compound  symmetry  functional  volume [Å³/atom]
Mg3Pd3Ga2  Cmcm  r2SCAN  17.0